| formula | symmetry | system | method | remark | result |
|---|---|---|---|---|---|
| CF on N-precovered Ru(0001) (5.9 N/nm²) | - | periodic surface cell of 1.02 square nanometres | rev-vdW-DF2 | - | net Bader charge of the adsorbate -0.40 e; ΔWF on adsorption 0.07 eV; highest unscaled harmonic adsorbate frequency ω$_{max}$ 1185 cm-1 |
| near-interfacial O_i defect in an a-Al$_{2}$O$_{3}$/a-In$_{3}$GaZn$_{2}$O$_{8}$ stack | - | d = 2.4 Å from interface 1 (a-In$_{3}$GaZn$_{2}$O$_{8}$ side), Ga_2O_1 neighbour shell at q = +2, Ga_2Zn_1 at q = -2 | HSE06 | one site in one model; its depth differs with its charge | net spin polarization N↑ − N↓ in charge state -2 0.00 μ_B; O–Ga bond length, the shortest bond of the O atom, in charge state -2 1.836 Å; IAO partial charge on O (charge state -2) -0.93 e |
| zinc-blende SiGe | F-43m | Ga on Si's site next to Ga on Si's site, an ordered alloy, charge -1, spin 1/2, about C2v symmetry, nucleus: Ge with 2 Si at 2.37 Å and 2 Ga at 2.44 Å, with the most spin | r2SCAN on HSE06 geometries | the cell is far too small for this state | spin density integrated over the atom's Voronoi cell 0.086 electrons |
| aqueous Si(SiH$_{3}$)$_{3}$–Br + F⁻ reaction (Si–Br scission, cluster model of Si after halogen etching) | - | 2 additional explicit water molecules, 1 M etchant, associative mechanism | PBE0-D3(BJ)/SMD//B3LYP-D4 | this method missed its lab check; no saddle was found, so a constrained structure stands in for it; in ωB97M-V/SMD it lies below a neighboring minimum, so is no barrier from that side | activation free energy from the separated reactants to the first transition state (Si–F bond formation) at 25 °C 28.9 kJ/mol |
| R3m-structured InGaZnO$_{4}$ with 4.9×10²⁰ Nb atoms per cubic centimeter in place of 4% of its Ga atoms | - | periodically doped crystal, Ga and Zn segregated by layer, neutral dopants in a C$_{s}$ configuration, cell held at the pristine r2SCAN size and shape, no spin-orbit interaction | TASK on r2SCAN geometries | the same calculation in HSE06 missed its lab check | computed electron-induced band gap change in the pristine host (jellium model, equal carrier density) -0.027 eV; blue shift of the absorption edge of the undoped host at the same electron concentration in jellium 1.041 eV; optical mass of the pristine host at the same free-electron density with compensating jellium 0.417 m_0; bare plasma energy of the jellium-doped host at the same electron density 1.80 eV |
| initially clean TiN(100) in which N is replaced by 2 O, 8.4 per square nanometre | - | recoil ejection of TiO from the surface, 12.57 eV recoil along the outward surface normal applied to TiO as a unit, bridging ligands included, 1 Ti-N, 3 Ti-O and 2 O-Ti surface bonds, Ti 2.55 Å beneath the topmost atom, 0.71 nm² supercell, T = 0 K, single MD trajectory | r2SCAN molecular dynamics | - | net potential-energy increase ΔE$_{p}$ after 8.77 fs 1.39 eV; net potential-energy increase ΔE$_{p}$ after 18.26 fs 2.97 eV; net potential-energy increase ΔE$_{p}$ after 28.79 fs 4.61 eV; net potential-energy increase ΔE$_{p}$ after 41.56 fs 6.59 eV; net potential-energy increase ΔE$_{p}$ after 54.63 fs 7.96 eV; net potential-energy increase ΔE$_{p}$ after 74.28 fs 9.44 eV |
| BN | F-43m | Ni on B's site, net spin 2 μB at charge +1 and 3 μB at charge 0 | DD-r2SCAN | from an extrapolated curve; such barriers missed their lab check, and real ones can be far lower | classical activation energy for hole capture at charge 0, from the CC diagram 0.00 eV |
| gaseous AlMe2(GeH3) | - | name: (germyl)dimethylaluminium | G0W0@ωB97X-D3(BJ)//ωB97X-D3(BJ) | - | binding energy of the occupied level numbered 1 from the HOMO, degenerate sets counted once 9.4 eV |
| amorphous SiO2 with 4.1 OH per nm² | - | band of the bend of OH bonded to Si (mixed with the motion of the slab's own bonds; the 3rd highest in wavenumber of 3 such; one mode per cell) at the reacting site before the step O-H* + SiMe3(NMe2) → O-SiMe2(NMe2)* + CH4, 1.5 nm² cell | rev-vdW-DF2 | not checked against measurements; one small patch, and a learned potential made the glass; less sure, as it couples to atoms that were held | IR intensity per cell from the dynamic dipole normal to the surface 15 km/mol |
| 4H-SiC | - | Sc dopant on a Si site next to a F dopant on a C site, lowest-energy configuration for each charge state | HSE06 | not checked against measurements | ε(+2/+1) − E$_{v}$ 1.46 eV; pressure derivative of the (+2/+1) level position above the valence-band maximum 2 meV/GPa; d(E$_{C}$ − E$_{T}$)/dp, +2/+1 level 0 meV/GPa |
| bare (110) surface of rutile SnO$_{2}$ | - | surface Sn atom (bonded to 5 O, and to O of the adsorbate; 1.5 Å below the adsorbate-free surface's top heavy atom; one of 2 alike) beside reacted acetic acid (split into C2H3O2 (on Sn) and H (on O)), at a coverage of 0.78/nm² | HSE06 ΔSCF on r2SCAN+rVV10 geometries | its lab check passed, but had no case like this; its calibration, in a metal, may not carry over; other products may be lower | Sn 3d5/2 core ionization energy (relative to the vacuum level of the surface with no adsorbate, calibrated using one experimental peak) 493.53 eV |
| NbCl$_{5}$ + GeH$_{3}$ → NbCl$_{4}$ + GeH$_{3}$Cl (abstraction, gas phase) | - | - | ωB97X-D3(BJ) | - | d(Nb-Cl) for the reacting bond of reactant 1 2.30 Å; first-reactant Mayer bond order for the Nb–Cl bond that undergoes reaction 1.13; Hirshfeld charge q_Nb in reactant 1 0.74 e |
| bare, unpassivated (110) GaAs | - | C atom (bonded to 3 H and N; one of 8 alike) of intact adsorbed Ti(NMe2)4, at a coverage of 0.74/nm² | r2SCAN ΔSCF on r2SCAN+rVV10 geometries | not checked against measurements | ΔBE(C 1s) referenced to C with 3 H neighbors and one N neighbor in gaseous Ti(NMe2)4, 8-atom average 0.37 eV; initial-state part of the C 1s shift (relative to C bonded to 3 H and N in gaseous Ti(NMe2)4, a mean over 8 such atoms) 1.58 eV; final-state (screening) part of the C 1s shift (relative to C bonded to 3 H and N in gaseous Ti(NMe2)4, a mean over 8 such atoms) -1.21 eV |
| gas-phase dissociative electron attachment e⁻ + Mg(NH2)(NHtBu) → Mg(NH2) + NHtBu⁻ | - | - | CCSD(T)//ωB97X-D3(BJ) | not checked against measurements | minimum energy thermochemically required for the reaction at 0 K 2.61 eV |
| gaseous Mn(CF3)(CO)4 | - | name: tetracarbonyl(trifluoromethyl)manganese | binary-encounter-Bethe (BEB) theory on Hartree-Fock orbitals with an ωB97M-V threshold | not checked against measurements | σ$_{ion}$ (total, electron impact, 70 eV) 15.7 Å²; σ$_{ion}$ (total, electron impact, 100 eV) 16.8 Å²; σ$_{ion}$ (total, electron impact, 200 eV) 15.4 Å²; σ$_{ion}$ (total, electron impact, 500 eV) 10.1 Å²; σ$_{ion}$ (total, electron impact, 1000 eV) 6.46 Å² |
| unpassivated germanium (100) in the p(2×2) tilted-dimer structure | - | F atom (bonded to C; one of 6 alike) of intact adsorbed hexafluoroacetylacetone (enol), at a coverage of 0.78/nm² | PBEsol ΔSCF on r2SCAN+rVV10 geometries | its lab check passed, but had no case like this | F 1s core ionization energy (relative to the vacuum level of the surface with no adsorbate, calibrated using one experimental peak) 692.19 eV |